[DFT-LDA] ZnAuNi₂ (P4/mmm), neutral antisite Zn on the Au sublattice, 32-atom cell: density of states within about 0.4 eV of the Fermi level = 1.125 states/eV per atom, spin polarisation near the Fermi level = -1.98 %, net spin moment of the cell = 0.273 μB, largest spin moment on one atom = 0.020 μB
[DFT-LDA] Mo₂NbS₂Se₄ (Cm) (remark: doubtful: it includes the strain energy of another functional's geometry): energy of formation = -0.88 eV per atom